Computed values

Task: estimate the DD-r2SCAN result for nitrogen replacing oxygen in C-type scandium oxide (spin magnetic moments of 2 and 1 μB in charge states +3 and +2, respectively) (remark: one charge is never the lowest (negative U); such values missed their lab check).
Answer: FWHM at 0 K of the luminescence from electron capture by a centre of charge +3 0.68 eV

Q: What does r²SCAN give for a Ga atom (bonded to 4 O; 3.28 Å from the defect) at an O vacancy (charge +2; the missing O was bonded to 1 Ga and 2 Zn; nearest metals Zn at 2.4 Å, Zn at 2.5 Å, Ga at 3.0 Å, Zn at 3.1 Å and Ga at 3.3 Å) in amorphous mixed oxide of indium, gallium and zinc in the atomic proportions 1:1:2 (remark: not checked against measurements; a learned potential made the glass; without the cell's charged background, about 0.2 eV higher per unit of positive charge; with the core hole its sign may differ)?
A: The Ga 1s binding energy shift in the initial-state approximation, relative to the Ga mean in the pristine film is -0.14 eV and the Ga 1s binding energy shift in the initial-state approximation, relative to the same atom without the defect is -0.14 eV.